HSE06+D3 predicts that a 2D sheet of GaCl (C2/m) (2 layers) has a cleavage energy of 0.13 J/m2. rVV10 predicts that a sheet of Pt2S3Se (Cm) (1 layer) has a cleavage energy of 0.49 J/m2. SCAN+rVV10 predicts that a sheet of Sc2Se3 (P-3m1) (3 layers) has a cleavage energy of 0.22 J/m2. rVV10 gives a 2D sheet of ordered Hf₀.₇₅Ti₀.₂₅S₂ (R3̄m) (2 layers) a cleavage energy of 0.39 J/m2. rVV10 predicts that a 2D sheet of HfSn₂S₄Se₂ (C2/m) (2 layers) has a cleavage energy of 0.37 J/m2. r2SCAN+D3(BJ)-ATM+SOC gives a 2D sheet of LaHCl₂ (R3m) (2 layers) a cleavage energy of 0.18 J/m2. rVV10 gives a sheet of WMoSSe3 (P2/m) (1 layer) a cleavage energy of 0.46 J/m2. r2SCAN+D3(BJ) predicts that a 2D sheet of Ti₂CF₂ MXene (2 layers) has a cleavage energy of 0.53 J/m2. PET-OMAD-S+D3(BJ) (machine-learned potential) gives a 2D sheet of AgP₂BiSe₆ (R3̄) (2 layers) a cleavage energy of 0.61 J/m2. r2SCAN+D3(BJ) gives a sheet of TeAsI (P21/m) (3 layers) a cleavage energy of 0.27 J/m2. r2SCAN+D3(BJ) predicts that a sheet of ScTe3 (Cmcm) (2 layers) (remark: doubtful) has a cleavage energy of 0.37 J/m2. PET-MAD-S 1.6+D3(BJ) (machine-learned potential) predicts that a 2D sheet of NaCN₄H₃O (Pmma) (1 layer) has a cleavage energy of 0.88 J/m2.